Computed values

| Crystal | System | Functional | Remark | Areal density of contacts from the film's Hf to the electrode's Ta [per nm²] | Shortest length of contacts from the film's Hf to the electrode's Ta [Å] | Mean length of contacts from the film's Hf to the electrode's Ta [Å] |
|---|---|---|---|---|---|---|
| shorted FeCAP made of (001)-oriented Pca21 Hf₀.₅Zr₀.₅O₂ and (111)-oriented, tantalum-terminated TaN electrodes | 8 cation planes thick, ordered alloy, rock-salt TaN strained to fit the film, abrupt single-domain model, polarization counted from cubic fluorite, with 1/2 O removed for each outermost cation at its top interface, polarized away from the top interface, at the interface that the polarization points toward | r²SCAN+rVV10 | not checked against measurements; an electrode reconstructed | 15.1 | 2.92 | 3.36 |